Computed values

Formula  Symmetry  Method  Remark  Result
Ca2CeWS6  P4/mmm  SevenNet-0 (machine-learned potential)  without LO-TO splitting  top optical phonon 382 cm⁻¹
Fe3Co3Pt2  Pmmm  MACE-MPA-0 (machine-learned potential)  -  volume 12.7 Å³ per atom
HgTiCO  P3m1  optB88-vdW  -  mean electron mass 0.48 electron masses
La5Pb3Br  P63/mcm  PET-OMat-S (machine-learned potential)  -  energy of formation -0.88 eV per atom